Computed values

Al5 Cu3 Ni2 in Cm, monoclinic was studied in r²SCAN, where its near-Fermi-level density of states (DOS, window half-width ≈ 0.4 eV) equals 0.280 states/eV per atom.

Within r²SCAN+SOC, As2 Cu6 P1 S7 in Cc, monoclinic (middle pair) is found to have a near-Fermi-level density of states (DOS, window half-width ≈ 0.4 eV) of 0.325 states/eV per atom.

Ba1 La2 Se3 in P-3m1, trigonal was studied in HSE06, where its near-Fermi-level density of states (DOS, window half-width ≈ 0.4 eV) equals 0.351 states/eV per atom.

auricupride (AuCu3) was studied in HSE03, where its near-Fermi-level density of states (DOS, window half-width ≈ 0.4 eV) equals 0.236 states/eV per atom.

Within HSE06, a neutral missing Ba atom (VBa) in Al1 Ba2 Ge4 Mg3 in P-4m2, tetragonal (30-atom cell) is found to have a near-Fermi-level density of states (DOS, window half-width ≈ 0.4 eV) of 0.157 states/eV per atom.

Pt3ZnPb2 in Cmcm was studied in PBEsol, where its near-Fermi-level density of states (DOS, window half-width ≈ 0.4 eV) equals 0.375 states/eV per atom, its Voigt–Reuss–Hill shear modulus equals 30.54 GPa, its isotropic Young's modulus in the Voigt–Reuss–Hill (VRH) scheme equals 84.50 GPa, its Γ-point frequency of the computational cell's topmost phonon branch equals 224.6 cm⁻¹, its Poisson's ratio (Hill) equals 0.383 and its aggregate compressional wave velocity VP equals 3.281 km/s.

Within MS-B86bl, a neutral missing vanadium atom (Va_V) in Cr3 V1 in Cmcm, orthorhombic (32-atom cell) is found to have a near-Fermi-level density of states (DOS, window half-width ≈ 0.4 eV) of 0.733 states/eV per atom.

Within r²SCAN+SOC, Al2 Cu2 Pt1 Rh1 Ti2 in P-4m2, tetragonal is found to have a near-Fermi-level density of states (DOS, window half-width ≈ 0.4 eV) of 0.526 states/eV per atom.

A neutral missing Co atom (VCo) (next to 4 Fe, 2 Ni and 6 Pt) in Co2 Fe3 Ni4 Pt3 in Pm, monoclinic (24-atom cell) was studied in r²SCAN, where its near-Fermi-level density of states (DOS, window half-width ≈ 0.4 eV) equals 0.589 states/eV per atom, its spin polarisation in the vicinity of the Fermi level equals -43.55 %, its total magnetic moment per cell equals 32.35 μ_B and its highest spin moment of any atom equals 3.247 μ_B.

Pt5 Ta3 in Cmmm, orthorhombic was studied in r²SCAN+rVV10+SOC, where its near-Fermi-level density of states (DOS, window half-width ≈ 0.4 eV) equals 0.627 states/eV per atom.

Within r²SCAN, a neutral missing Sn atom (VSn) in Ge2 La2 Sn1 in P4/mbm, tetragonal (30-atom cell) is found to have a near-Fermi-level density of states (DOS, window half-width ≈ 0.4 eV) of 0.422 states/eV per atom.

A Pt substitutional (PtSn) in gray tin (elemental tin) (1 in 32) was studied in TM, where its near-Fermi-level density of states (DOS, window half-width ≈ 0.4 eV) equals 0.255 states/eV per atom.

Within r²SCAN, Al2 Mg6 Sr1 in P4/mmm, tetragonal is found to have a near-Fermi-level density of states (DOS, window half-width ≈ 0.4 eV) of 0.415 states/eV per atom.

A neutral Ge vacancy (next to 2 Ge and 7 Sc) in Sc3Ge4 in Cmcm (42-atom cell) was studied in r²SCAN+D3(BJ)-ATM, where its near-Fermi-level density of states (DOS, window half-width ≈ 0.4 eV) equals 0.392 states/eV per atom.

Substitutional Bi on the Pd site (BiPd) in In1 Pd3 in Pm-3m, cubic (1 in 24) was studied in LDA, where its near-Fermi-level density of states (DOS, window half-width ≈ 0.4 eV) equals 0.491 states/eV per atom.

Within PBEsol, substitutional O on the F site (OF) in BaRhF6 (barium hexafluoridorhodate(IV)) in R-3m, rhombohedral (8.33% O) is found to have a near-Fermi-level density of states (DOS, window half-width ≈ 0.4 eV) of 0.454 states/eV per atom, a spin polarisation in the vicinity of the Fermi level of -36.80 %, a total magnetic moment per cell of 3 μ_B and a highest spin moment of any atom of 0.774 μ_B.

Pt5Ni3 in P4/mmm was studied in vdW-DF-C09, where its near-Fermi-level density of states (DOS, window half-width ≈ 0.4 eV) equals 1.493 states/eV per atom, its spin polarisation in the vicinity of the Fermi level equals -30.63 % and its highest spin moment of any atom equals 0.757 μ_B.

Within PBEsol, the neutral Mo self-interstitial (Mo_i) in Al1 Mo1 O8 Sr4 in Cmmm, orthorhombic (28-atom cell) is found to have a near-Fermi-level density of states (DOS, window half-width ≈ 0.4 eV) of 0.276 states/eV per atom, a spin polarisation in the vicinity of the Fermi level of 65.32 % and a total magnetic moment per cell of 7.998 μ_B.

Substitutional Ag on the Pt site (AgPt) in sudovikovite (platinum(IV) selenide) (1 in 9) was studied in v2-sregTM, where its near-Fermi-level density of states (DOS, window half-width ≈ 0.4 eV) equals 0.269 states/eV per atom.

Within HSE06, a neutral Pd vacancy (14-fold site) in MgYPd5P2 in P4/mmm (36-atom cell) is found to have a near-Fermi-level density of states (DOS, window half-width ≈ 0.4 eV) of 0.203 states/eV per atom.

Within BEEF-vdW, AuCu6Sn5 in Pm is found to have a near-Fermi-level density of states (DOS, window half-width ≈ 0.4 eV) of 0.367 states/eV per atom.

A neutral N interstitial in V5Mo4 in I4/mmm (27-atom cell) was studied in HSE06, where its near-Fermi-level density of states (DOS, window half-width ≈ 0.4 eV) equals 0.641 states/eV per atom.

Ga3 Ge1 La3 in Imm2, orthorhombic was studied in r²SCAN+SOC, where its near-Fermi-level density of states (DOS, window half-width ≈ 0.4 eV) equals 0.667 states/eV per atom.

N1 Pd9 Te17 in R3m, rhombohedral was studied in TPSS, where its near-Fermi-level density of states (DOS, window half-width ≈ 0.4 eV) equals 0.495 states/eV per atom.

Within r²SCAN, Cr1 N2 Ta2 W1 in P4mm, tetragonal is found to have a near-Fermi-level density of states (DOS, window half-width ≈ 0.4 eV) of 0.297 states/eV per atom, a Voigt–Reuss–Hill shear modulus of 192.4 GPa, an isotropic Young's modulus in the Voigt–Reuss–Hill (VRH) scheme of 483.5 GPa, a mixing energy relative to TaCrN and TaWN in the P4/nmm structure of -10.29 meV/atom, a Poisson's ratio (Hill) of 0.256 and an aggregate compressional wave velocity VP of 6.298 km/s.

Within PBEsol, substitutional Zn on the Cu site (ZnCu) in Co1 Cu1 Ti2 in Fm-3m, cubic (1 in 8) is found to have a near-Fermi-level density of states (DOS, window half-width ≈ 0.4 eV) of 1.179 states/eV per atom.

Within v2-sregTM, substitutional Na on the Ti site (NaTi) (7-fold site) in Se4 Ti5 in I4/m, tetragonal (6.67% Na) is found to have a near-Fermi-level density of states (DOS, window half-width ≈ 0.4 eV) of 0.798 states/eV per atom.

The neutral Se self-interstitial (Se_i) in ordered PtS0.2Se1.8 in P3m1, trigonal (45-atom cell) was studied in rVV10 (remark: doubtful), where its near-Fermi-level density of states (DOS, window half-width ≈ 0.4 eV) equals 0.268 states/eV per atom.

Ir6 Ti5 Zn1 in Immm, orthorhombic was studied in r²SCAN+D3(BJ)-ATM, where its near-Fermi-level density of states (DOS, window half-width ≈ 0.4 eV) equals 0.620 states/eV per atom.

A neutral Ag-on-Pd antisite (AgPd) (site 2 of 4) in Ag2 Nb1 Pd9 in P4/mmm, tetragonal (24-atom cell) was studied in TM, where its near-Fermi-level density of states (DOS, window half-width ≈ 0.4 eV) equals 0.763 states/eV per atom.

Cu3Au-type TiIr3 was studied in MS2, where its near-Fermi-level density of states (DOS, window half-width ≈ 0.4 eV) equals 0.721 states/eV per atom.

Si substituting for As (site 2 of 2) in Nb4AsP3 in Cm (1 in 4) was studied in PBEsol, where its near-Fermi-level density of states (DOS, window half-width ≈ 0.4 eV) equals 0.371 states/eV per atom.